DFT results

Formula  Symmetry  Case  Functional  Result
monoclinic Sn6GeSi9  Cm, No. 8  V_{Sn} (q = 0) (site 1 of 6), 48-atom supercell  HSE  calculated gap between filled and empty levels 0.000 eV
hexagonal KAuTe  P63/mmc, No. 194  Pb_{Au}, 25% Pb-doped  r²SCAN  calculated gap between filled and empty levels 0.000 eV
rhombohedral PbBrI  R-3m, No. 166  Pb_{i} (q = 0), 24-atom supercell  DD-RSH-CAM  calculated gap between filled and empty levels 1.615 eV
tetragonal Pb7SeTe6  I4/mmm, No. 139  Te_{Pb} (q = 0) (site 2 of 4), 28-atom supercell  HSE  calculated gap between filled and empty levels 0.000 eV
Ga5Al3As8  P1  neutral As-on-Ga antisite (site 1 of 5), 32-atom cell  B3LYP  calculated gap between filled and empty levels 0.711 eV
PbCd3S4  Pm  neutral Cd vacancy (site 1 of 3), 32-atom cell  DSH  calculated gap between filled and empty levels 1.193 eV; net spin moment of the cell 2 μB; largest spin moment on one atom 0.629 μB
CuZn2AlTe4  I-42m  Sn substituting for Al, 1 in 5  r²SCAN+rVV10  calculated gap between filled and empty levels 0.180 eV
rhombohedral In2Al3N5  R3m, No. 160  V_{N} (q = 0) (site 4 of 5), 40-atom supercell  HISS  calculated gap between filled and empty levels 0.000 eV; largest spin moment on one atom 0.032 μB
trigonal TlHgInCl6  P312, No. 149  V_{Cl} (q = 0), 27-atom supercell  DD-RSH-CAM  calculated gap between filled and empty levels 2.470 eV; net spin moment of the cell 1 μB; largest spin moment on one atom 0.442 μB
thortveitite-type In2Si2O7  -  Ge_{O} (site 3 of 3), 1 in every 28 substituted  GGA-PBEsol  calculated gap between filled and empty levels 1.002 eV
orthorhombic ScInAl2N4  Pmm2, No. 25  Zn_{Al} (site 1 of 2), 1 in every 8 substituted  M08-HX  calculated gap between filled and empty levels 0.000 eV
Ba2GeNAs  P21/m  neutral H interstitial, 40-atom cell  rev-vdW-DF2  calculated gap between filled and empty levels 0.000 eV